{"compound": "monoclinic (P21/c) ZrO2 with Sr on 6.25% of the cation sites and Ta on 12.5% of the cation sites", "system": "stress-free, one quasi-random Zr26Ta4Sr2O64 cell", "method": "r2SCAN+rVV10", "Ta effective coordination number": 6.3, "average bond length of Ta [Å]": 2.035, "Zr effective coordination number": 6.6, "average bond length of Zr [Å]": 2.142, "Sr effective coordination number": 6.8, "average bond length of Sr [Å]": 2.384}
{"compound": "(La, Mo) co-doped monoclinic HfO₂ (P21/c) with 12.5% La and 6.25% Mo on the cation sites", "system": "stress-free, Hf₂₆La₄Mo₂O₆₄ SQS supercell, one configuration", "method": "PBEsol", "remark": "not checked against measurements; the monoclinic phase is strongly distorted", "mean high-frequency relative permittivity": 5.16}
{"compound": "amorphous Si₂N₂O with NH₂, OH and NH surface densities of 1.7, 3.4 and 3.4 nm⁻², respectively", "system": "etch step (*N)(*O)2Si(NH2) + HCl(g) → (*N)(*O)2SiCl + NH3(g) (HCl replacing NH2), Si site with initial bond lengths Si-O 1.63, 1.64 Å and Si-N 1.71, 1.72 Å, breaking the 1.71 Å bond, 1.18 nm² cell", "method": "transition-state theory on RPBE//r2SCAN+rVV10", "remark": "r2SCAN+rVV10 missed its lab check on barriers; a higher saddle may lie on the way; its edge-sharing tetrahedra may be unusually reactive; one patch of a glass that a learned potential made; one site of one small amorphous model; the saddle covers only a later part of the step; the surface is metastable, as it has a lower form", "log10 of the forward rate per vacant site (s⁻¹) from the gas at a reactant partial pressure of 1 Torr and 25 °C": -7.7, "log10 of the forward rate per vacant site (s⁻¹) from the gas at a reactant partial pressure of 1 Torr and 250 °C": -3.5, "log10 of the forward rate per vacant site (s⁻¹) from the gas at a reactant partial pressure of 1 Torr and 600 °C": -1.3}
{"compound": "dissociation of Ir(CH₂CHCH₂)(CO)₃* into Ir(CH₂CHCH₂)(CO)₂* and CO* on the Ir(111) surface precovered with CO at 5.6 nm⁻²", "system": "1.61 nm² of surface per periodic cell", "method": "harmonic transition-state theory on r2SCAN+rVV10//rev-vdW-DF2", "remark": "the same calculation in rev-vdW-DF2 missed its lab check on clean surfaces' barriers; the barrier may be far too high, as the path may not begin at the reactant's lowest pose; may be too fast, as any rise to the separated fragments isn't counted", "log10 of the reactive sticking coefficient at 300 °C, neglecting site blocking by the layer": 0.0}
{"compound": "reaction Al(CH3CH(CH2)CH3)(acac)* → Al(acac)* + CH3CH(CH2)CH3* on Al/Cu-terminated θ-CuAl2(101)", "system": "acac: acetylacetonate", "method": "r2SCAN+rVV10//rev-vdW-DF2", "remark": "the same calculation in rev-vdW-DF2 missed its lab check", "Ea from the adsorbed reactant [eV]": 0.94}
{"compound": "HfC", "space_group": "Fm-3m", "system": "cleavage on the (110) plane, cut between atomic planes 1.64 Å apart, with Hf and C outermost on both sides", "method": "r2SCAN", "traction at a rigid opening displacement of 0.15 Å [GPa]": 25.7, "traction at a rigid opening displacement of 0.3 Å [GPa]": 40.9, "traction at a rigid opening displacement of 0.45 Å [GPa]": 48.4, "traction at a rigid opening displacement of 0.6 Å [GPa]": 50.6, "traction at a rigid opening displacement of 0.8 Å [GPa]": 48.7, "traction at a rigid opening displacement of 1.05 Å [GPa]": 42.5}
{"compound": "SiH₃N(CH₃)₂ adsorbed on Si-terminated CoSi₂(111) precovered with 0.7 iPr-dad per nm²", "system": "1.49 nm² cell, iPr-dad: 1,4-diisopropyl-1,4-diazabutadiene", "method": "rev-vdW-DF2", "remark": "this method missed its lab check on clean surfaces; it may split as it lands", "chemisorption or physisorption energy (negative if bound) [eV]": -0.94}
{"compound": "hexagonal germanium dioxide", "system": "In_Ge defect, chemical potentials referenced to the elemental phases", "method": "HSE06", "remark": "not converged with the cell's size; not checked against measurements", "formation energy in the +3 charge state with the Fermi level at the valence band maximum [eV]": -1.08}
{"compound": "decomposition of Al(CH₃)₃* to Al(CH₃)₂* + CH₃* on the (110) face of RhAl terminated by both aluminum and rhodium and carrying 15.8 Al adatoms per square nanometer", "system": "1.01 nm² of surface per periodic cell", "method": "optB88-vdW//rev-vdW-DF2", "remark": "the same calculation in rev-vdW-DF2 missed its lab check on clean surfaces' barriers; the surface itself rearranges; the clean surface's value is doubtful", "coverage-induced shift of the transition-state energy from its clean-surface value, both relative to the gas phase [eV]": 0.29}
{"compound": "α-cristobalite SiO₂(101) surface with 4.9 single silanol groups per nm²", "system": "band of the Si-O stretch of OH bonded to Si and Zn (one mode per cell) at the reacting site after the step Zn-O-H* + Hf(NMe2)4 → Zn-O-Hf(NMe2)3* + HNMe2 (earlier: ZnMe2 binds at O-H and loses Me as CH4, then H2O replaces the grafted group's Me with OH, releasing CH4), cell covering 1.6 square nanometres", "method": "r2SCAN+rVV10", "remark": "such values missed their lab check in r2SCAN+rVV10; the product may have lower forms", "harmonic frequency [cm⁻¹]": 852, "harmonic frequency of the deuterated isotopologue (D replacing H) [cm⁻¹]": 854}
{"compound": "reaction Al(N(CH3)2)(acac)* → Al(N(CH3)2)* + acac* on Al-terminated Ni2Al3(10-11)", "system": "acac: acetylacetonate", "method": "optB88-vdW//rev-vdW-DF2", "remark": "the same calculation in rev-vdW-DF2 missed its lab check", "Ea from the adsorbed reactant [eV]": 1.15}
{"compound": "the gas-phase dissociative electron attachment e⁻ + SbH(NEtMe)2 → Sb(NEtMe)2⁻ + H", "method": "CCSD(T)//ωB97X-D3(BJ)", "remark": "not checked against measurements", "thermochemical threshold at 0 K [eV]": 1.57}
{"compound": "AlInP₂", "space_group": "No. 115", "system": "Co_Al defect", "method": "r2SCAN with HSE06 band edges", "remark": "a charge may not be stable; this method missed its lab check", "lower limit of the stable charge states [e]": -2}
{"compound": "amorphous In-Zn oxide (In:Zn = 2:1)", "system": "In atom (with a share of the trapped electrons; neighbours O at 2.14, 2.15, 2.18 and 2.39 Å; nearest metal In at 2.98 Å; 2.41 Å from the defect) at interstitial H (charge -1; as a hydroxyl; nearest metals In at 2.4 Å, In at 2.5 Å, Zn at 2.6 Å, In at 2.7 Å and In at 2.8 Å)", "method": "LAK ΔSCF on r2SCAN geometries", "remark": "not checked against measurements; a learned potential made the glass; it may ionize in a larger cell; metals trap two of the electrons, and in HSE06 such forms are almost never as stable as charge +1; includes a lasting rearrangement of the glass; without the cell's charged background, about 0.2 eV higher per unit of positive charge", "XPS chemical shift ΔEb of the In 3d level relative to its mean in the defect-free film [eV]": -0.28}
{"compound": "(-111)-oriented monoclinic ZrO₂ with a bare surface", "system": "band of the C-H stretch of CH3 bonded to N (the higher in wavenumber of 2 such; one mode per cell) at the reacting site after the step SiMe3(NMe2) → SiMe3* + NMe2*, cell covering 1.3 square nanometres", "method": "PBEsol", "remark": "not checked against measurements; the product may have lower forms; rough, from few k-points", "infrared intensity per cell, sum of the two in-plane polarizations [km/mol]": 23}
{"compound": "monoclinic gallium oxide", "system": "(C_O–Gaᵢ) defect complex, lowest-energy configuration for each charge state", "method": "HSE06", "remark": "not checked against measurements", "relaxation volume ΔV_rel of the +1 charge state, Fermi energy at the valence band edge [Å³]": 21.4, "ΔV_rel (q = +1, EF = EC) [Å³]": 28.8, "dE_f/dε_∥ ((001) biaxial strain, tension positive, charge state +1, EF = E_VBM) [meV/%]": -304, "∂E_form/∂ε for [100] uniaxial loading with free lateral relaxation, tensile strain positive, charge +1, Fermi energy at the VBM [meV/%]": -140}
{"compound": "hexafluoroacetylacetone (enol) adsorbed on Ge(100)-(2×1), with one OH and one H on each dimer, and every OH on the same side of the row", "system": "coverage 0.78 per nm², intact", "method": "rev-vdW-DF2//r2SCAN+rVV10", "remark": "not checked against measurements; at best metastable, as a reacted form is lower in r2SCAN+rVV10", "E_slab+ads − E_slab − E_ads,free [eV]": -0.61}
{"compound": "F-terminated α-Al₂O₃(0001) (15.3 F/nm²)", "system": "ligand transfer F* + AlCl(CH3)2 → CH3* + AlFCl(CH3), which hands CH3 to a top Al atom (originally bonded to 3 O and 3 F; already with 1 CH3 in place of as many F), simulation cell with a 1.37 nm² cross-section parallel to the surface", "method": "ωB97M-V//r2SCAN+rVV10", "remark": "not checked against measurements; a surface atom is also pulled from its site; other bonds change too; the product has a lower form", "ΔE (separated reactants → separated products) [eV]": 1.76, "desorption energy of the volatile product [eV]": 1.39}
{"compound": "the transition state for diffusion of O into the Pt(111) surface", "system": "the most weakly bound atom of an adsorbed layer of 14.8 O atoms/nm² (7 per cell), with the others left on the surface, between its most stable site up to 2.15 Å deep and that 2.15 to 4.3 Å deep", "method": "rev-vdW-DF2", "remark": "the saddle leads to a state with a displaced host atom", "O vibrational frequency (lower of two transverse modes, frozen lattice) [cm⁻¹]": 367, "O local vibrational mode (LVM) frequency, higher of two normal to the migration path, host frozen [cm⁻¹]": 482}
{"compound": "gas-phase abstraction Ti(CH3CH(CH3)O)4 + H → Ti(CH3CH(CH2)O)(CH3CH(CH3)O)3 + H2", "method": "transition-state theory with Eckart tunneling on PBE0-D3(BJ)//ωB97X-D3(BJ)", "remark": "not checked against measurements", "log10 of the high-pressure-limit rate constant (cm³ molecule⁻¹ s⁻¹) at 100 °C": -14.6, "log10 of the high-pressure-limit rate constant (cm³ molecule⁻¹ s⁻¹) at 200 °C": -13.8, "log10 of the high-pressure-limit rate constant (cm³ molecule⁻¹ s⁻¹) at 300 °C": -13.2, "log10 of the high-pressure-limit rate constant (cm³ molecule⁻¹ s⁻¹) at 400 °C": -12.8}
{"compound": "OH-terminated amorphous HfO₂ (6.7 OH nm⁻²)", "system": "F atom (in CHF2; bonded to C) of reacted CF2 (turned into CHF2 (with H from the slab, on Hf and O)), adsorption density 0.84 nm⁻²", "method": "r2SCAN+rVV10", "remark": "one small patch, and a learned potential made the glass; other products may be lower", "F-C bond distance [Å]": 1.37, "z coordinate relative to the highest non-hydrogen atom of the slab without adsorbate [Å]": 0.4}
{"compound": "(100) facet of LiF", "system": "reaction Li* + F* + PEt3(g) → Li vacancy + LiF(PEt3)(g) at a top Li atom (originally bonded to 5 F), simulation cell with a 1.18 nm² cross-section parallel to the surface", "method": "RPBE//r2SCAN+rVV10", "remark": "not checked against measurements", "overall reaction energy, normalised to the number of atoms removed [eV]": 2.58}
{"compound": "x = 1.5 composition of a-SiOₓ modeled by Si₄₄O₆₆", "system": "one HF molecule, at rest in the lowest-energy site of one cell, centered 2.74 Å from the nearest atom of the pristine glass, shortest contact H–O 1.75 Å", "method": "r2SCAN+rVV10", "remark": "the glass is a bond-switching model", "highest harmonic eigenfrequency of the guest with the glass immobilised [cm⁻¹]": 3580, "guest harm. vib. freq. (2nd highest, glass fixed) [cm⁻¹]": 690, "3rd highest harmonic normal-mode frequency of the gas species with the glass network fixed [cm⁻¹]": 620, "4th highest harmonic frequency of the guest (host atoms fixed) [cm⁻¹]": 180, "5th highest harmonic frequency of the guest (host atoms fixed) [cm⁻¹]": 70, "6th highest harmonic frequency of the guest (host atoms fixed) [cm⁻¹]": 60}
{"compound": "Nb/Ag(100), single adatom at a close-packed step", "method": "r2SCAN+rVV10", "remark": "this method missed its lab check on metal adatoms; one such structure, met by chance", "E_ads (free-atom reference) after it has entered or rearranged the surface [eV]": -3.858}